formula  system  method  remark  result
amorphous Ga$_2$O$_3$  Ga atom (neighbours O at 1.80, 1.82, 1.83 and 1.85 Å; nearest metal Ga at 3.00 Å; 4.55 Å from the defect) at an O vacancy holding one H (charge 0; as H on metal; the missing O was bonded to 3 Ga; nearest metals Ga at 1.6 Å, Ga at 1.8 Å, Ga at 2.3 Å, Ga at 3.3 Å and Ga at 3.7 Å)  r²SCAN  a learned potential made the glass; this form is never the stable one in HSE06  site-projected s spin magnetisation (PAW sphere) 0.006 electrons; p spin population ρ$_p$ inside the atom's PAW sphere 0.005 electrons; d-orbital spin population in the atom's PAW sphere 0.001 electrons
amorphous indium-gallium oxide (1:2 In:Ga)  Ga atom (neighbours O at 1.84, 1.86 and 1.88 Å; nearest metal Ga at 3.01 Å; 2.94 Å from the defect) with the most spin in its sphere at an O vacancy holding one H (charge 0; as H on metal; the missing O was bonded to 1 In and 2 Ga; nearest metals Ga at 1.8 Å, In at 2.2 Å, Ga at 2.3 Å, Ga at 3.3 Å and Ga at 3.7 Å)  LAK on r²SCAN geometries  a learned potential made the glass; this form is never the stable one in HSE06  site-projected s spin magnetisation (PAW sphere) 0.137 electrons; p spin population ρ$_p$ inside the atom's PAW sphere 0.123 electrons; d-orbital spin population in the atom's PAW sphere -0.001 electrons
amorphous Ga-Zn oxide (Ga:Zn = 5:1)  Ga atom (neighbours O at 1.87, 1.94, 1.98 and 2.08 Å; H at 1.65 Å; nearest metal Ga at 2.98 Å; 1.65 Å from the defect) at an O vacancy holding one H (charge 0; as H on metal; the missing O was bonded to 3 Ga; nearest metals Ga at 1.8 Å, Ga at 1.9 Å, Ga at 2.5 Å, Ga at 3.0 Å and Zn at 3.0 Å)  LAK on r²SCAN geometries  a learned potential made the glass; this form is never the stable one in HSE06  site-projected s spin magnetisation (PAW sphere) 0.023 electrons; p spin population ρ$_p$ inside the atom's PAW sphere 0.022 electrons; d-orbital spin population in the atom's PAW sphere 0.005 electrons
amorphous Ga-Zn oxide (Ga:Zn = 1:2)  Zn atom (neighbours O at 1.88, 1.90 and 1.92 Å; nearest metal Ga at 3.08 Å; 2.07 Å from the defect) at an O vacancy with one H 2.1 Å away (charge 0; as H on metal; the missing O was bonded to 1 Ga and 3 Zn; the metals nearest to the vacant site are Ga at 1.7 Å, Zn at 2.1 Å, Zn at 2.4 Å, Zn at 2.4 Å and Zn at 3.3 Å)  r²SCAN  a learned potential made the glass; it may ionize in a larger cell; this form is never the stable one in HSE06  site-projected s spin magnetisation (PAW sphere) 0.002 electrons; p spin population ρ$_p$ inside the atom's PAW sphere 0.004 electrons; d-orbital spin population in the atom's PAW sphere 0.011 electrons
amorphous In-Ga-Zn oxide (In:Ga:Zn = 5:1:3)  In atom (neighbours O at 2.07, 2.12, 2.15 and 2.23 Å; nearest metal Ga at 2.98 Å; 2.04 Å from the defect) with the most spin in its sphere at an O vacancy with one H 2.3 Å away (charge 0; as H on metal; the missing O was bonded to 3 In and 1 Zn; the metals nearest to the vacant site are In at 1.9 Å, In at 2.0 Å, In at 2.7 Å, Zn at 2.7 Å and In at 3.4 Å)  LAK on r²SCAN geometries  a learned potential made the glass; the structure isn't a minimum in HSE06; this form is never the stable one in HSE06  site-projected s spin magnetisation (PAW sphere) 0.052 electrons; p spin population ρ$_p$ inside the atom's PAW sphere 0.064 electrons; d-orbital spin population in the atom's PAW sphere 0.008 electrons
amorphous indium gallium zinc oxide with an atomic ratio of In:Ga:Zn = 2:3:1  O atom (neighbours In at 2.06 Å (which has 4 O), In at 2.18 Å (5 O), In at 2.20 Å (6 O); 3.26 Å from the defect) at an O vacancy holding one H (charge 0; as H on metal; the missing O was bonded to 2 In and 2 Ga; nearest metals Ga at 2.0 Å, Ga at 2.0 Å, In at 2.5 Å, In at 2.5 Å and In at 3.5 Å)  HSE06 on r²SCAN geometries  a learned potential made the glass; this form is never the stable one in HSE06  site-projected s spin magnetisation (PAW sphere) 0.006 electrons; p spin population ρ$_p$ inside the atom's PAW sphere 0.045 electrons
amorphous indium gallium zinc oxide with an atomic ratio of In:Ga:Zn = 1:1:2  Zn atom (neighbours O at 1.87, 1.90 and 2.05 Å; nearest metal In at 2.78 Å; 2.41 Å from the defect) at an O vacancy holding one H (charge 0; as H on metal; the missing O was bonded to 1 In, 1 Ga and 2 Zn; nearest metals In at 1.6 Å, Zn at 2.3 Å, Zn at 2.4 Å, Ga at 2.4 Å and Ga at 3.5 Å)  LAK on r²SCAN geometries  a learned potential made the glass; this form is never the stable one in HSE06  site-projected s spin magnetisation (PAW sphere) 0.021 electrons; p spin population ρ$_p$ inside the atom's PAW sphere 0.039 electrons; d-orbital spin population in the atom's PAW sphere 0.020 electrons
amorphous InGaZnO4 of low density (5.24 g/cm³)  O atom (neighbours Zn at 1.95 Å (which has 3 O), Ga at 1.97 Å (5 O), Zn at 2.02 Å (5 O), In at 2.26 Å (4 O); H at 2.12 Å; 2.12 Å from the defect) at an O vacancy with one H 3.9 Å away (charge 0; as H on metal; the missing O was bonded to 1 In, 2 Ga and 1 Zn; the metals nearest to the vacant site are In at 2.0 Å, Zn at 2.3 Å, Zn at 2.4 Å, In at 2.6 Å and Zn at 3.5 Å)  HSE06 on r²SCAN geometries  a learned potential made the glass; it may ionize in a larger cell; this form is never the stable one in HSE06  site-projected s spin magnetisation (PAW sphere) 0.010 electrons; p spin population ρ$_p$ inside the atom's PAW sphere 0.050 electrons